DFT results

a-InGaZnO4 (low density, 5.24 g/cc), O atom (neighbours Ga at 1.82 Å (which has 4 O), Ga at 1.85 Å (4 O), Zn at 1.94 Å (4 O)), defect-free, quenched sample 7
functional: r2SCAN ΔSCF
remark: not checked against measurements; a learned potential made the glass
XPS chemical shift ΔE_b of the O 1s level relative to its mean in the defect-free film: 0.52 eV

gaseous SiCl2Br2⁻, doublet, anion of: dibromodichlorosilane
functional: ωB97X-D3(BJ)
Hirshfeld charge on Si: 0.14 e
Hirshfeld charge per Cl atom: -0.22 e
Hirshfeld charge per Br atom: -0.34 e
Hirshfeld spin population on the Si atom: 0.45
Hirshfeld spin population ρ_spin of each Cl: 0.04
Hirshfeld spin population ρ_spin of each Br: 0.23

NiSi2 (No. 225), phosphorus replacing nickel (P_Ni)
functional: r²SCAN
remark: not checked against measurements; the real crystal may never be dilute in its defects
defect formation energy relative to the lowest-energy P site at the Ni-rich limit where a native defect becomes spontaneous: 2.20 eV
defect formation energy relative to the lowest-energy P site at the Si-rich limit where a native defect becomes spontaneous: 0.00 eV
defect formation energy relative to the lowest-energy P site, with chemical potentials halfway between their extremes: 1.08 eV

the reaction cyclo[C(CH2CH3)(SiH)CHCHCHCH]* → cyclo[C(CH2CH3)(Si)CHCHCHCH]* + H* on Ru/Si-terminated CsCl-type RuSi(110)
functional: harmonic transition-state theory on rev-vdW-DF2
remark: this method missed its lab check on barriers
log10 of the forward rate constant in s⁻¹ at 200 °C: 7.9
log10 of the forward rate constant in s⁻¹ at 300 °C: 8.9
log10 of the forward rate constant in s⁻¹ at 400 °C: 9.6
common logarithm of the rate constant of the back reaction in s⁻¹ per site, at 300 °C and unit coverages: 10.6

cubic diamond (C), substitutional nitrogen dopant (N_C), charge 0, spin 1/2, about C3v symmetry, nucleus: C with 3 C at 1.48 Å, with the most spin
functional: r2SCAN on HSE06 geometries
remark: in a test radical the isotropic part was over 25% off the all-electron value
carbon-13 contact hyperfine coupling: 232 MHz
¹³C anisotropic hyperfine parameter b (A∥ = a + 2b): 70.6 MHz

clean, distorted cubic TaN(100) surface, S atom (bonded to H and C, and to Ta of the surface) of intact adsorbed EtSH, coverage 0.65 per nm²
functional: r2SCAN ΔSCF on r2SCAN+rVV10 geometries
remark: not checked against measurements; the thin slab distorts; the surface is metastable, as it has a lower form; the slab is probably too thin, so it may be 0.4 eV off
core-level S 2p3/2 binding-energy shift (relative to S bonded to H and C in gaseous EtSH, after adding the adsorbate-free surface's work function): -1.64 eV
initial-state part of the S 2p3/2 shift (relative to S bonded to H and C in gaseous EtSH, after adding the adsorbate-free surface's work function): 1.62 eV
final-state (screening) part of the S 2p3/2 shift (relative to S bonded to H and C in gaseous EtSH, after adding the adsorbate-free surface's work function): -3.26 eV

the reaction Ru(acac)3* → Ru(CH3C(O)CHC(CH2)O)(acac)2* + H* on Ru(0001) precovered with 12.6 Si per nm², 1.59 nm² cell, acac: acetylacetonate
functional: rev-vdW-DF2
remark: this method missed its lab check on clean surfaces' barriers; the layer has a lower arrangement that the search missed; the barrier may be far too high, as the path may not begin at the reactant's lowest pose; the surface itself rearranges; the layer rearranges into a lower form than its reference; the search may have missed a lower arrangement of the layer; only an estimate, as no saddle converged; it binds differently on the clean surface
ΔΔE_TS (covered − clean, each vs. gas phase): 2.50 eV

vacancy of O at the 180° domain wall on (11-20) in R3c LiNbO3, the Y wall, charge +2, defect at (0.25, 0.625, 0.875) of the non-polar parent's rhombohedral cell, one defect per 82 Å² of wall
functional: r2SCAN+rVV10
remark: not checked against measurements
energy barrier for moving the defect-free domain wall over the same wall area: 0.212 eV